Formula & Symmetry & Method & Remark & Result & lab value \\
\hline
rock salt silver(I) bromide & - & r2SCAN0 & - & enthalpy of formation -0.6 eV per atom & formation enthalpy = -100.37 kJ/mol (298 K) \\
beta-Bi2Mo2O9 & - & DFT (LDA) & without LO-TO splitting & highest optical phonon frequency at Γ 912 cm-1 & - \\
spinel manganese thiochromite & Fd-3m & rVV10 & - & enthalpy of formation -0.7 eV per atom & - \\
beta-gallium(II) sulfide & P63/mmc & vdW-DF2 & - & enthalpy of formation -0.7 eV per atom & formation enthalpy = -46.4 kcal/mol (298 K, combustion calorimetry) \\